Calculated properties

formula & case & theory & Bader charge of the reacting W atom at the transition state [e] & Bader charge of the reacting Al atom at the transition state [e] & Bader charge of the reacting C atom at the transition state [e] \\
\hline
bare (110) face of tungsten & reaction AlMe2(OiPr) → AlC4H10O* + CH3* (AlMe2(OiPr) = isopropoxodimethylaluminium) at a full inhibitor layer of butanethiol (bound by BuSH → C4H9* + S* + ½ H2; 2.7 per nm²), less one molecule per cell,, in-plane cell area 1.48 nm² & r2SCAN+rVV10 & -0.17 & 2.03 & -0.55 \\